{"formula": "amorphous oxide with a metal composition of In:Ga:Zn = 1:3:2", "case": "Ga atom (bonded to 5 O; 3.68 Å from the defect) at an O vacancy holding one H (charge -1; as H on metal; the missing O was bonded to 1 Ga and 3 Zn; nearest metals Ga at 1.6 Å, Zn at 1.6 Å, Ga at 2.0 Å, Ga at 3.2 Å and Ga at 3.3 Å)", "xc": "LAK on r2SCAN geometries", "remark": "such values missed their lab check; a learned potential made the glass; it may ionize in a larger cell; metals trap two of the electrons, and in HSE06 such forms are almost never as stable as charge +1", "quadrupole coupling C_Q of ⁷¹Ga [MHz]": 35.8}
{"formula": "free-standing (101) slab of tetragonal (P42/nmc) Hf0.5Zr0.5O2 with 3 cation layers", "case": "indexed on a 3.6 × 3.6 × 5.2 Å cell, Hf and Zr in alternate planes, in-plane lattice relaxed, with areas as cut, bare", "xc": "HSE06 on r2SCAN+rVV10 geometries", "remark": "not checked against measurements; the film left that phase as it relaxed, and what it became depends on the search; the k-mesh can miss a band edge", "ionisation energy (mean of both faces) [eV]": 8.30, "electron affinity (mean of both faces) [eV]": 2.78, "calculated band gap (counting any surface states) [eV]": 5.52}
{"formula": "TiB2", "sg": "#191", "case": "Si impurity, Δμi ≤ 0 and vacancy E_f ≥ 0 as the only bounds on the rich limits, no limits from other compounds", "xc": "RPBE on r2SCAN geometries", "remark": "the same calculation in r2SCAN missed its lab check; may not be converged with the cell's size; this route is in doubt", "equilibrium activation energy of diffusion by Ti vacancies, from its most stable site (Ti-rich) [eV]": 13.23, "equilibrium activation energy of diffusion by Ti vacancies, from its most stable site (B-rich) [eV]": 5.70}
{"formula": "amorphous InGaZnO4 of low density (5.24 g/cm³)", "case": "O atom (neighbours Zn at 1.97 Å (which has 4 O), Zn at 2.05 Å (4 O), In at 2.09 Å (5 O), Zn at 2.13 Å (4 O); 3.0 Å from the defect) at an O vacancy holding two H (charge 0; as two H on metals; the missing O was bonded to 1 In, 1 Ga and 1 Zn; nearest metals Ga at 1.7 Å, Zn at 1.8 Å, In at 2.7 Å, Zn at 2.8 Å and In at 3.5 Å)", "xc": "r2SCAN ΔSCF", "remark": "not checked against measurements; a learned potential made the glass", "core-level O 1s binding-energy shift (relative to its element's mean in the defect-free film) [eV]": -0.17}